First-principles data

DSH run on SnSeO5 (space group C2/c) finished: onset of strong absorption (10 per μm) = 6.703 eV, reflectance at 589 nm = 6.704 %, refractive index at 589 nm = 1.699, extinction coefficient at 589 nm = 0.000, refractive index at 193 nm = 1.992, extinction coefficient at 193 nm = 0.120
AM05+U+SOC run on FeSc2CaS6 (space group R-3) finished: magnetic moment = 0.5 μB per atom
r²SCAN run on SnTi2Zn2O8 (space group C2/m) finished: electron effective mass = 1.16 electron masses
PBEsol run on InZnPS (space group R3m) finished: hole mass (harmonic mean over directions) = 0.203 m_e
r²SCAN run on SrAg2SiO3Se (space group P1) finished: electron effective mass = 0.27 electron masses
HSE06 run on Sr2OTe (space group P4/nmm), at 8 GPa finished: onset of strong absorption (10 per μm) = 3.874 eV, reflectance at 589 nm = 15.85 %, refractive index at 589 nm = 2.323, extinction coefficient at 589 nm = 0.000, refractive index at 193 nm = 2.363, extinction coefficient at 193 nm = 1.135
PBEsol run on HfRb2ClBr5 (space group I4mm) (remark: doubtful) finished: hole mass (harmonic mean over directions) = 1.035 m_e
SOGGA run on Al4PtNiCo10 (space group Imm2), -4.5% uniaxial strain along [100] finished: magnetic moment = 0.8 μB per atom
optB88-vdW run on CoAgI4 (space group C2) finished: calculated band gap = 0.0 eV
PBEsol run on BiSnAu2 (space group P3m1) finished: density of states within about 0.4 eV of the Fermi level = 0.398 states/eV per atom
PBEsol run on GaFeTi2 (space group F-43m), on the lattice of Mn2FeGa finished: mean Fermi velocity = 1.886 10⁵ m/s, shear modulus (Hill average) = 65.90 GPa, Young's modulus (Hill average) = 184.5 GPa, elastic constant C11 = 342.5 GPa, elastic constant C12 = 289.2 GPa, elastic constant C44 = 118.8 GPa
LDA run on MgCa3O12 (space group C2) finished: calculated band gap = 2.5 eV
HSE06 run on CdPbSe2 (space group P63mc), -1.5% uniaxial strain along [11-20] finished: calculated band gap = 1.5 eV
GLLB-SC run on Ge3Cl2Br4 (space group P-3m1), +3.6% biaxial strain in the (0001) plane, other dimensions held (remark: doubtful: the result may have an error that comes from the set-up or the analysis) finished: electron effective mass = 0.58 electron masses
r²SCAN run on Ta3Sc (space group Fm-3m) finished: density of states within about 0.2 eV of the Fermi level = 1.474 states/eV per atom, mean Fermi velocity = 3.747 10⁵ m/s
HSE06 run on Sn4PdNiOs2Ta4 (space group I-4), -1.5% biaxial strain in the (001) plane finished: calculated band gap = 0.9 eV